Formula	Symmetry	Case	Theory	Remark	Isotropic on-site force constant of Br [eV/Å²]
cubic InAs	F-43m	Br-for-As substitution, in the q = +2 charge state	PBEsol	the host's gap nearly or wholly closes in this functional	2.0